First-principles data

formula; system; method; remark; result
gallium mononitride; germanium-nitrogen pair (Ge_Ga–Nᵢ), q = 0, point group Cs; RPBE at r2SCAN's lattice; -; nitrogen–nitrogen bond distance in the defect centre 1.431 angstrom
HfO₂(1̄11) (monoclinic, clean surface); N atom (bonded to N) of intact adsorbed N2O, surface concentration Γ = 0.76 nm⁻²; r2SCAN+rVV10; -; "r(N-N) 1.12 angstrom; perpendicular height above the outermost heavy atom of the adsorbate-free substrate 2.5 angstrom"
β-trisilicon tetranitride; interstitial nitrogen, q = +1, point group C1; r2SCAN meta-GGA; the structure may be metastable in r2SCAN; "nitrogen–nitrogen bond distance in the defect centre 1.246 angstrom; total magnetic moment (spin contribution) 0 Bohr magnetons"
non-crystalline Al₂O₃ carrying 7.2 OH per nm² of surface; N atom (bonded to N and C, and to Al of the surface) of intact adsorbed benzotriazole, surface concentration Γ = 0.90 nm⁻²; r2SCAN+rVV10; "one small patch, and a learned potential made the glass; the surface is metastable, as it has a lower form"; "r(N-N) 1.31 angstrom; r(N-C) 1.37 angstrom; N–Al bond length to the surface 2.11 angstrom; perpendicular height above the outermost heavy atom of the adsorbate-free substrate 0.0 angstrom"
bare NiSi (010) substrate (Pnma axes, b < a, c); N atom (bonded to N, and to Ni of the surface) of intact adsorbed N2, surface concentration Γ = 0.89 nm⁻²; r2SCAN+rVV10; "the thin slab distorts; the surface is metastable, as it has a lower form"; "r(N-N) 1.10 angstrom; N–Ni bond length to the surface 1.87 angstrom; perpendicular height above the outermost heavy atom of the adsorbate-free substrate 2.0 angstrom"
clean Rh(111); N atom (bonded to N and C, and to Rh of the surface) of intact adsorbed benzotriazole, surface concentration Γ = 1.01 nm⁻²; r2SCAN+rVV10; -; "r(N-N) 1.38 angstrom; r(N-C) 1.38 angstrom; N–Rh bond length to the surface 2.19 angstrom; perpendicular height above the outermost heavy atom of the adsorbate-free substrate 2.0 angstrom"